DFT results

At the r2SCAN+rVV10 level, a surface Ru atom (bonded to 6 Al and 4 Ru, and to 2 C of the adsorbate; 0.2 Å above the adsorbate-free surface's top heavy atom; one of 3 alike) beside intact adsorbed (benzene)(1,3-cyclohexadiene)ruthenium on pristine RuAl (110) facet (adsorption density 1.00 nm⁻²) (remark: partly dissociated, with a bond stretched by over 18%; at best metastable, as a reacted form is lower) shows a shortest Ru–Al bond length of 2.50 angstrom, a longest Ru–Al bond length of 2.71 angstrom, a shortest Ru–Ru bond of 2.94 angstrom, a longest Ru-Ru bond distance of 3.09 angstrom, a shortest Ru–C bond length to the adsorbate of 2.19 angstrom and a maximum bond length r$_{max}$(Ru–C_ads) of 2.32 angstrom.